Cu2GaBTe4 [I-4], -1% uniaxial strain along [100] | DFT-LDA | computed E_gap: 0.72 eV
3R graphite (carbon), -1.6% biaxial strain in the (0001) plane | rev-vdW-DF2 (remark: without LO-TO splitting) | highest Γ-point phonon frequency: 1653 1/cm [expt.: unstrained C (diamond, Fd-3m): highest zone-centre phonon = 1332 cm⁻¹ (single crystal, Raman)]